Within r²SCAN+SOC, rhombohedral IrPd3As8(0001) surface in R-3 (3.5-Å-thick slab) is found to have a density of states within about 0.2 eV of the Fermi level of 0.458 states/eV per atom. Within BEEF-vdW, monoclinic Zr2RhNi6(001) surface in C2/m (18.0-Å-thick slab) is found to have a density of states within about 0.2 eV of the Fermi level of 1.104 states/eV per atom. orthorhombic TiTa2Mo(010) surface in Immm (9.2-Å-thick slab) was studied in hybrid DFT (HSE06), where its density of states within about 0.2 eV of the Fermi level equals 0.678 states/eV per atom. orthorhombic V3B4(010) surface in Immm (4.5-Å-thick slab) was studied in DFT (r2SCAN), where its density of states within about 0.2 eV of the Fermi level equals 0.745 states/eV per atom. TaNbMo2 in Cmm2 was studied in DFT (PBEsol), where its density of states within about 0.2 eV of the Fermi level equals 0.672 states/eV per atom, its mean Fermi velocity equals 5.979 10⁵ m/s, its shear modulus (Hill average) equals 86.42 GPa, its Young's modulus (Hill average) equals 230.9 GPa, its Poisson's ratio (Hill average) equals 0.336 and its longitudinal speed of sound in a polycrystal equals 5.439 km/s. orthorhombic VRh5(010) surface in Cmmm (5.6-Å-thick slab) was studied in hybrid DFT (HSE06), where its density of states within about 0.2 eV of the Fermi level equals 0.679 states/eV per atom. Within hybrid DFT (HSE06), rhombohedral Ti3AgTe6 in R-3 is found to have a density of states within about 0.2 eV of the Fermi level of 0.408 states/eV per atom. Within DFT (r2SCAN), orthorhombic Ca2Cu3O5 in Cmmm is found to have a density of states within about 0.2 eV of the Fermi level of 0.294 states/eV per atom. tetragonal AgZn2Ga(110) surface in P4/mmm (9.6-Å-thick slab) was studied in mBEEF (remark: doubtful), where its density of states within about 0.2 eV of the Fermi level equals 0.209 states/eV per atom. CrB-type YGe(100) surface (4.2-Å-thick slab) was studied in hybrid DFT (HSE06), where its density of states within about 0.2 eV of the Fermi level equals 0.374 states/eV per atom. orthorhombic ZrCuGa(010) surface in Pnma (8.3-Å-thick slab) was studied in DFT (r2SCAN), where its density of states within about 0.2 eV of the Fermi level equals 0.815 states/eV per atom. Within DFT (LDA), tetragonal Cu2Ge in P4/nmm is found to have a density of states within about 0.2 eV of the Fermi level of 0.345 states/eV per atom. The (001) surface plane of orthorhombic CrB4 (chromium tetraboride) in Pnnm (5.7-Å-thick slab) was studied in BEEF-vdW, where its density of states within about 0.2 eV of the Fermi level equals 0.506 states/eV per atom. The (010) surface of Ag6ZnGa5 in C2/m (4.4 Å film) was studied in GAM (remark: doubtful), where its density of states within about 0.2 eV of the Fermi level equals 0.580 states/eV per atom. tetragonal BaMg2Ge2(100) surface in I4/mmm (6.9-Å-thick slab) was studied in HSE03+SOC, where its density of states within about 0.2 eV of the Fermi level equals 0.456 states/eV per atom. W3Mo2 in R-3m was studied in DFT (LDA), where its density of states within about 0.2 eV of the Fermi level equals 0.511 states/eV per atom. Within HISS, orthorhombic CaGa2Al(001) surface in Pnma (16.7-Å-thick slab) is found to have a density of states within about 0.2 eV of the Fermi level of 0.202 states/eV per atom. A (100) film of Zr3Ta2C5 (about 14 Å thick ({211} on the underlying cubic axes), with Al for the outermost Ta) was studied in hybrid DFT (HSE06), where its density of states within about 0.2 eV of the Fermi level equals 0.277 states/eV per atom. The (110) surface of ZrV4Ru5 in P4/mmm (8.4 Å film) was studied in DFT (PBEsol), where its density of states within about 0.2 eV of the Fermi level equals 1.011 states/eV per atom. Within EV93, tetragonal Y2ZnIn in P4/mmm is found to have a density of states within about 0.2 eV of the Fermi level of 0.701 states/eV per atom and a mean Fermi velocity of 3.306 10⁵ m/s. hexagonal Sc3FeIn3Ge2(10-10) surface in P-62m (12.2-Å-thick slab) was studied in DFT (PBEsol), where its density of states within about 0.2 eV of the Fermi level equals 0.720 states/eV per atom. Within r²SCAN+rVV10, tetragonal MgMnGe(100) surface in P4/nmm (9.6-Å-thick slab) is found to have a density of states within about 0.2 eV of the Fermi level of 0.489 states/eV per atom, a spin polarisation near the Fermi level of -22.59 % and a largest spin moment on one atom of 3.356 μB. Within rVV10, Pd2Te2SeS in P3m1 is found to have a density of states within about 0.2 eV of the Fermi level of 0.433 states/eV per atom, a shear modulus (Hill average) of 19.70 GPa, a Young's modulus (Hill average) of 53.52 GPa, an elastic constant C11 of 115.5 GPa, an elastic constant C12 of 52.35 GPa and an elastic constant C13 of 43.93 GPa. monoclinic AgCu9 in C2/m was studied in hybrid DFT (HSE06), where its density of states within about 0.2 eV of the Fermi level equals 0.225 states/eV per atom.